When orthorhombic BaCuInS3 (Cmcm) is calculated with r2SCAN, the energy above competing phases is 46 meV/atom.